We ran r²SCAN on r²SCAN+rVV10 geometries on a surface Hf atom (bonded to 6 O, and to O of the adsorbate; 1.1 Å below the adsorbate-free surface's top heavy atom) beside the adsorbed product of the step MoO2Cl2 → MoO2Cl* + Cl* on bare monoclinic HfO2(-111) (coverage 0.76 per nm²) (remark: the product may have lower forms) and found that its ground-state partial charge on Hf from Bader analysis is 2.64 e and its final-state partial charge on Hf from Bader analysis, including the charge of the core hole is 2.79 e.